First-principles data

BNB* → BN* + B* on Ir(111) was studied in rev-vdW-DF2, where its d(N–B) at the transition state for the bond being cleaved equals 2.60 angstrom, its ν_imag of the transition state (magnitude, slab frozen) equals 125 1/cm, its Bader charge on the adsorbate in the transition state (net) equals 0.25 e and its zero-point energy correction to the forward activation energy equals -0.03 eV.
Within rev-vdW-DF2, NBN* → BN* + N* on Rh(211) (remark: the barrier may be too low, as DFT didn't follow the whole path) is found to have a d(N–B) at the transition state for the bond being cleaved of 2.14 angstrom, a ν_imag of the transition state (magnitude, slab frozen) of 81 1/cm, a Bader charge on the adsorbate in the transition state (net) of -0.94 e and a zero-point energy correction to the forward activation energy of -0.03 eV.
the reaction BNB* → BN* + B* on Mo(110) was studied in rev-vdW-DF2, where its d(N–B) at the transition state for the bond being cleaved equals 2.00 angstrom, its ν_imag of the transition state (magnitude, slab frozen) equals 334 1/cm, its Bader charge on the adsorbate in the transition state (net) equals -1.66 e and its zero-point energy correction to the forward activation energy equals -0.05 eV.